Computed values

Within RPBE, a lone Ag adatom at a square-microfaceted A step on Au(111) is found to have a step-foot site energy referenced to the terrace of -0.425 eV.
Within GGA-PBEsol, Sn diffusion along the Σ5 (310)[001] symmetric tilt grain boundary in fcc Rh (remark: the same calculation in r2SCAN missed its lab check) is found to have an energy of Sn in the substitutional position above its ground-state configuration there of 0.00 eV, a ΔE(Sn_Rh–V_Rh) vs. the lowest-energy Sn configuration there of 0.92 eV and a relative energy of the Sn interstitial or interstitialcy, referenced to the most stable Sn state there of 1.03 eV.